Calculated properties

Within RPBE-D3(0) on r2SCAN+rVV10 geometries, Br/V_C-graphene (one Br atom, single vacancy, free-standing sheet) (remark: r2SCAN+rVV10 missed the one such barrier measured; partly strain, at r2SCAN+rVV10's lattice constant) is found to have a transition-state energy for passing through, relative to an adatom on the pristine sheet of 4.23 eV.